First-principles data

Formula; Space group; System; Theory; Substitution energy E_sub [eV]
CuAl2-type Ta2Ni; I4/mcm, no. 140; vanadium replacing nickel, 1 in 8; DFT (PBEsol); 1.46